Calculated properties

## Sr3AuIn3Ge2 [P-62m], (10-10) surface, 6.5 Å film
GGA-PBEsol results
workfunction: 3.14 eV

## zircon-type BiVO4
r²SCAN results
bulk modulus B: 126 GPa
measured: BiVO4 (C2/c): bulk modulus = 150 GPa